Computed values

| Formula | Space group | Case | Theory | Result |
|---|---|---|---|---|
| Ga2BP3 | P3m1 | - | DFT-LDA | hole effective mass m_h* harmonically averaged over directions 0.235 m_e |
| ordered Cd0.5Zn0.5WO4 | P2 | -0.8% (100) biaxial strain | PBEsol+U | mean atomic volume 11.6 Å^3/atom |
| LiFeS2O8 | C2/m | +1.5% (100) biaxial strain | HSEsol | magnetic moment per atom 0.42 μB/atom |
| CoPt2NiV4 | Pm | - | revPBE | magnetic moment per atom 0.43 μB/atom |